Simulation summary

1. SiO<sub>2</sub> (amorphous, dried, strained exposed Si, 1.4 free OH/nm²), reaction PH2(tBu) → C4H10P* + H* (by P-H scission, with the H going to the surface's O, opening one of the surface's Si-O bonds; PH2(tBu) = (tert-butyl)phosphine), surface cell area 1.45 nm², p = 10 Pa: transition-state theory on optB88-vdW//r²SCAN+rVV10 (remark: r2SCAN+rVV10 missed its lab check on sticking probabilities; one patch of a glass that a learned potential made; the slab has a lower form) Arrhenius activation energy of the surface reaction starting from the adsorbed state at 250 °C 0.86 eV, log10 of the rate constant from the adsorbed state in s⁻¹ at 250 °C 4.8, log10(k<sub>rev</sub>/s⁻¹) at 250 °C 4.0, log10 of the forward rate per site in s⁻¹ at 250 °C, ignoring the reverse reaction 3.4